r2SCAN+rVV10 run on RbLaTiO4 in P4/nmm, No. 129 finished: magnetization M = 0.00 Bohr magnetons per atom